MoN3Ra (C2/m) was studied in HSE06, where its computed Eg (direct) equals 1.36 eV, its computed band gap in the presence of spin-orbit coupling equals 1.24 eV and its computed direct gap Eg,dir with spin-orbit coupling included equals 1.36 eV. CaCl9Mn2Rb3 (P-3m1) was studied in HSE06, where its computed Eg (direct) equals 5.80 eV.